Computed values

At the HSE06 on r2SCAN geometries level, Co on Si's site at the perfect 60° dislocation in Si (Fd-3m) (Burgers vector 1/2⟨110⟩, line along ⟨110⟩, glide plane (111), core structure: glide set, with a 5/7 ring and its core atoms paired along the line, one defect per 15.4 Å of line) (remark: the same calculation in r2SCAN missed its lab check) shows a binding energy to the dislocation (positive = attractive) for a mid-gap Fermi level, charge state 0 at the core and -1 in the bulk of 1.84 eV and a binding energy to the dislocation in charge state 0 (positive = attractive) of 1.91 eV.

According to HSE06 on r2SCAN geometries, interstitial Ni at the As core of the Frank partial of vacancy type in GaAs (F-43m) (Burgers vector 1/3⟨111⟩, line along ⟨110⟩, fault plane (111), lowest core structure found, one defect per 16.0 Å of line) (remark: the same calculation in r2SCAN missed its lab check in Si; the clean core has a lower form, which was corrected for) has a binding energy to the dislocation in charge state 0 (positive = attractive) of 0.93 eV.